[LAK on r²SCAN geometries] a-InZnO (In:Zn = 1:2), In atom (bonded to 6 O; to 5 O without the defect; 2.88 Å from the defect) at interstitial H (charge +1; as a hydroxyl; nearest metals Zn at 2.5 Å, Zn at 2.5 Å, Zn at 2.7 Å, Zn at 2.7 Å and In at 2.8 Å) (remark: such values missed their lab check, which had only other elements; a learned potential made the glass): C_Q (e²qQ/h) of ¹¹⁵In = 262 MHz
[PBE0-D3(BJ)/SMD//B3LYP-D4] the aqueous oxidation of the Ge-Si bond of Ge(OSiH3)2(SiH3)-SiH3 (a cluster model of SiGe under its native oxide) by H2O2, 3 further explicit waters, etchant at 1 mol/L, multistep oxidation (remark: this method missed its lab check; ωB97M-V's barriers for Ge and SiGe are far above those from measured etch rates): overall free-energy barrier ΔG‡ (25 °C, largest climb from the reactants or any earlier minimum) = 88.1 kJ/mol, lg(k/s⁻¹) per bond from Eyring theory at 25 °C and c(etchant) = 1 mol/L = -2.6
[r²SCAN on HSE06 geometries] rock-salt magnesium monoxide, sodium–vacancy defect pair (Na_Mg–V_Mg), charge +1, spin 2, about C2v symmetry, nucleus: O with 5 Mg at 2.12 to 2.23 Å, 2.91 Å from the atom with the most spin, mean of 2 alike (remark: in a test radical the isotropic part was over 25% off the all-electron value): ¹⁷O hyperfine coupling (Axx + Ayy + Azz)/3 = -18.9 MHz, anisotropic part b of the ¹⁷O hyperfine interaction (A∥ = a_iso + 2b) = -21.8 MHz
[HSE06 on r²SCAN geometries] amorphous Ga-Zn oxide (Ga:Zn = 1:1), Ga atom (neighbours O at 1.83, 1.85, 1.85 and 1.92 Å; nearest metal Zn at 2.71 Å; 7.12 Å from the defect) at an O vacancy holding one H (charge 0; as H on metal; the missing O was bonded to 2 Ga and 1 Zn; nearest metals Ga at 1.9 Å, Ga at 2.0 Å, Zn at 3.4 Å, Ga at 3.7 Å and Ga at 3.7 Å) (remark: a learned potential made the glass; this form is never the stable one in HSE06): s-channel spin population in the atom's projector augmented-wave sphere = 0.002 electrons, np↑ − np↓ within the atomic PAW sphere = 0.002 electrons, on-site d spin population (PAW sphere) = 0.001 electrons
[ωB97M-V/SMD//B3LYP-D4] Si-N bond-breaking reaction in wet etching of silicon nitride (modeled as a Si(NH₂)F₂-N(SiH₃)₂ cluster) by aqueous HF₂⁻ with NH₄⁺, explicit solvation by 3 extra waters, 1 molar etchant in preassociated form, associative channel (remark: this method missed its lab check): ΔG of the reactant complex vs. separated reactants (25 °C) = 32.8 kJ/mol, G_rel of the 1st intermediate (adduct, T = 25 °C, referenced to separated reactants) = -0.6 kJ/mol, G_rel of the 2nd TS (H transfer, 25 °C, reference: reactants at infinite separation) = 2.9 kJ/mol, relative Gibbs energy of the adduct INT2 (25 °C, separated reactants as zero) = -27.3 kJ/mol, ΔG(TS3, Si–F formation) vs. separated reactants at 25 °C = -18.3 kJ/mol, relative Gibbs energy of intermediate 3 (adduct, 25 °C, separated reactants = 0) = -75.5 kJ/mol
[HSE06 ΔSCF on r²SCAN+rVV10 geometries] bare, unpassivated (-111) surface of the monoclinic polymorph of ZrO₂, C atom (bonded to 4 F) of intact adsorbed CF4, adsorbed at an areal density of 0.75/nm² (remark: not checked against measurements; less sure, as electrons probably drifted into a level that the hole pulls down): C 1s core-level shift with respect to C bound to 4 F atoms in gaseous CF₄ = -0.41 eV
[rev-vdW-DF2] bare Ir(111) surface, band of the skeletal bend at CH bonded to two C and Ir (mixed with the rock of CH3 bonded to Pt; skeletal bend at Pt bonded to four C and three Ir; the higher in wavenumber of 2 such; one mode per cell) at the reacting site after the step Pt(MeCp)Me3 → Pt(MeCp)Me2* + Me*, cell covering 1.0 square nanometres (remark: not checked against measurements; other bonds also changed, which the equation doesn't show; the product may have lower forms): absolute IR intensity A per cell (E-field perpendicular to the surface) = 1.3 km/mol
[r²SCAN] a-InGaO (In:Ga = 1:5), Ga atom (bonded to 4 O; 2.84 Å from the defect) at an O vacancy with two H 4.2 and 7.2 Å away (charge +2; as one H on metal and a hydroxyl; the missing O was bonded to 3 Ga; the metals nearest to the vacant site are Ga at 1.9 Å, Ga at 2.2 Å, Ga at 2.3 Å, Ga at 3.0 Å and Ga at 3.0 Å) (remark: not checked against measurements; a learned potential made the glass; without the cell's charged background, about 0.2 eV higher per unit of positive charge; with the core hole its sign may differ): Ga 1s binding energy shift without final-state effects, relative to the Ga average in the defect-free film = -0.11 eV, change in the atom's initial-state Ga 1s binding energy on introducing the defect = -0.18 eV
[harmonic transition-state theory on rev-vdW-DF2] dissociation of adsorbed CH₃CHCH into adsorbed CH₃CCH and H on Rh(100) (remark: this method missed its lab check on barriers): log10(k1/s⁻¹), forward step, T = 200 °C = 12.9, log10(k1/s⁻¹), forward step, T = 300 °C = 12.9, log10(k1/s⁻¹), forward step, T = 400 °C = 13.0, common logarithm of the rate constant of the back reaction in s⁻¹ per site, at 300 °C and unit coverages = 5.5
[RPBE//rev-vdW-DF2] CH₂CCHCC adsorbate on Al/Cu-terminated η2-CuAl(001) slab (axes b < c < a) (remark: the same calculation in rev-vdW-DF2 missed its lab check): formation energy referenced to gas-phase CH₄ and H₂ = 8.01 eV
[r²SCAN] nickel disilicide (NiSi₂) (space group Fm-3m), Naᵢ migration (remark: not checked against measurements): migration energy for three-dimensional diffusion = 2.31 eV, solution energy at the highest saddle point, relative to bulk Na = 5.80 eV
[HISS] Si2N2O (space group Cmc21), B on Si's site, net spin 1 μB at charge 0 and 0 μB at charge -1: mass-weighted structural difference ΔQ = (Σ mi ΔR_i²)^½ between charge states 0 and -1 = 1.18 amu^½ Å, maximum atomic displacement between charge states 0 and -1 = 0.13 angstrom
[r²SCAN molecular dynamics] amorphous HfO2 with 6.7 OH per nm², then modified (added HCl: 3.3 per nm²), recoil ejection of HfCl(OH2) from the surface, kick along the outward normal to the group fragment of 1 Hf, 1 Cl, 1 O and 2 H as a whole, which has 5 Hf-O bonds to the surface and whose Hf lies 2.37 Å below the highest atom, 1.19 nm² cell at 0 K, one trajectory after a recoil of 11.6 eV, the departing fragment being the kicked atoms with any ligands that hung on them, less any that have broken away (remark: may be off, as the trajectory didn't conserve energy well; a learned potential made the glass): spin moment integrated in the departing fragment's atomic spheres at 283.3 fs = 0.00 Bohr magnetons, spin moment integrated in the departing fragment's atomic spheres at 380.8 fs = 0.00 Bohr magnetons, spin moment integrated in the departing fragment's atomic spheres at 430.3 fs = 0.00 Bohr magnetons
[r²SCAN+rVV10] S diffusion along the coincidence interface of Ir(111) with two sheets of graphene, 13:16 coincidence cell, 13.9° rotation, graphene strained -0.5% and -0.5% (remark: the same calculation in r2SCAN missed its lab check; an idealized interface): Q ∥ [-101] (incl. any defect formation) = 0.90 eV, Q ∥ [1-21] (incl. any defect formation) = 0.90 eV, activation energy in the easiest direction minus the bulk value = -2.03 eV, Qgb,min − Q_bulk + E_seg = -5.60 eV
[r²SCAN+rVV10] Si(100)(2×1) with two H atoms per dimer (one on each Si), etch step (*Si)2(*SiH)SiH + F2(g) → (*Si)(*SiH)SiHF + *SiF (F2 breaking the Si-Si back bond; doped with As; As in place of a subsurface Si, two bonds from the site), computational cell spanning 1.18 nm² in the surface plane (remark: for very heavy doping, and the dopant's effect is uncertain by about 0.1 eV): new Si-F bond length in the product, shorter of two = 1.60 angstrom, length of the new Si-F bond in the product, longer of two = 1.62 angstrom
[r²SCAN with half a core hole] a-GaZnO (Ga:Zn = 5:1), O atom (neighbours Ga at 1.83 Å (which has 4 O), Ga at 1.87 Å (5 O), Ga at 1.88 Å (4 O)), pristine structure from quench run 4, 1 eV line broadening, absolute energy scale set by the measured peak of ZnO (remark: such values missed their lab check; a learned potential made the glass): O K-edge onset energy (σ = 0.25 Mb) = 533.52 eV, center of gravity of the O K-edge absorption from 528 to 548 eV = 539.41 eV, X-ray energy at which the O K-edge absorption has its only peak = 536.6 eV